DFT results

Cr1 Mn1 O3 in P-1 / r²SCAN+U and HSE06 / maximum polar LO phonon wavenumber: 749 cm-1
Ba1 O8 Sn1 V2 in P-3 / r2SCAN meta-GGA / first moment of the normalized barium partial phonon density of states: 73 cm-1 / first moment of the normalized tin partial phonon density of states: 207 cm-1 / first moment of the normalized vanadium partial phonon density of states: 428 cm-1 / first moment of the normalized oxygen partial phonon density of states: 430 cm-1
C2H6BaN8O4 in C2/c, conduction electrons / HSE06 + SOC / thermoelectric power at 600 K and a carrier density of 1e+18 cm⁻³: -755 μV/K / thermoelectric power at 600 K and a carrier density of 1e+19 cm⁻³: -556 μV/K / thermoelectric power at 600 K and a carrier density of 1e+20 cm⁻³: -358 μV/K / thermoelectric power at 600 K and a carrier density of 1e+21 cm⁻³: -154 μV/K
Fe1 Ga1 S7 Tb3 in P63 / r2SCAN meta-GGA / first moment of the normalized terbium partial phonon density of states: 98 cm-1 / first moment of the normalized iron partial phonon density of states: 136 cm-1 / first moment of the normalized gallium partial phonon density of states: 191 cm-1 / first moment of the normalized sulfur partial phonon density of states: 244 cm-1
In1 Te1 in R-3m, evaluated at temperature T = 300 K / r²SCAN+rVV10 / median group velocity of heat-carrying phonons along the direction of lowest thermal conductivity: 0.77 km s⁻¹ / median relaxation time of heat-carrying phonons along the lowest-κ direction: 64 ps
hexagonal Gd2O3 / r2SCAN meta-GGA / per-axis rms displacement of Gd atoms from equilibrium at 0 K: 0.031 Å / per-axis rms displacement of O atoms from equilibrium at 0 K: 0.058 Å
Cd1 Cl1 S2 Sb1 in Pnma, evaluated at temperature T = 300 K / r2SCAN meta-GGA / ω at 50% κ_ph accumulation: 34 cm-1 / ω at 90% κ_ph accumulation: 142 cm-1
distorted trirutile CrTa2O6 / r²SCAN+U and HSE06 / total (electronic + ionic) dielectric constant: 31.3
SrSnO3 in R-3c / HSE06 hybrid DFT / high-frequency dielectric constant: 3.79 / index of refraction: 1.95 / double refraction: 0.023 / sub-bandgap reflectance: 0.103 / α_e: 7.63 Å³ per formula unit
Al1 B2 La1 O6 in R-3 / r2SCAN meta-GGA / high-frequency dielectric constant: 3.26 / phonon contribution to the static permittivity: 11.7 / index of refraction: 1.81 / double refraction: 0.079 / sub-bandgap reflectance: 0.083 / α_e: 10.8 Å³ per formula unit
Rb2PtI6 in Fm-3m, holes / r²SCAN + SOC (remark: The undoped crystal's own electrons and holes change the coefficient by 10 μV/K or more up to 10¹⁹ per cm³ at 600 K and up to 10²⁰ at 900 K, and the second set's often at heavier doping and lower temperature too. Those values, of which some even have their sign reversed, hang on the gap, and on giving electrons and holes the same relaxation time. r2SCAN usually makes a gap too narrow. HSE06 gives these bands a gap of 0.91 eV) / thermoelectric power at 900 K and a carrier density of 1e+18 cm⁻³: -159 μV/K / thermoelectric power at 900 K and a carrier density of 1e+19 cm⁻³: -81 μV/K / thermoelectric power at 900 K and a carrier density of 1e+20 cm⁻³: 279 μV/K / thermoelectric power at 900 K and a carrier density of 1e+21 cm⁻³: 161 μV/K
As1 Au1 Ca1 Sr1 in F-43m / r²SCAN+rVV10 / first moment of the normalized strontium partial phonon density of states: 116 cm-1 / first moment of the normalized calcium partial phonon density of states: 146 cm-1 / first moment of the normalized gold partial phonon density of states: 48 cm-1 / first moment of the normalized arsenic partial phonon density of states: 114 cm-1
matlockite-type BaHCl / r2SCAN meta-GGA / E_f: -1.86 eV atom⁻¹
K2MgMo2O8·2H2O in P-1 / r2SCAN meta-GGA / distance between the nearest oxygen and hydrogen atoms: 0.98 Å / distance between the nearest molybdenum and oxygen atoms: 1.74 Å / distance between the nearest magnesium and oxygen atoms: 2.09 Å / distance between the nearest potassium and oxygen atoms: 2.67 Å
olivine-type LiScSiO4, conduction electrons / r²SCAN + SOC / peak thermoelectric power factor per relaxation time at 300 K: 14 ×10¹⁰ W/(m K² s) / peak thermoelectric power factor per relaxation time at 600 K: 25 ×10¹⁰ W/(m K² s) / peak thermoelectric power factor per relaxation time at 900 K: 28 ×10¹⁰ W/(m K² s)
Bi1 Sb1 Te3 in P21/m, conduction electrons / HSE06 + SOC / thermoelectric power at 900 K and a carrier density of 1e+18 cm⁻³: -42 μV/K / thermoelectric power at 900 K and a carrier density of 1e+19 cm⁻³: -82 μV/K / thermoelectric power at 900 K and a carrier density of 1e+20 cm⁻³: -178 μV/K / thermoelectric power at 900 K and a carrier density of 1e+21 cm⁻³: -52 μV/K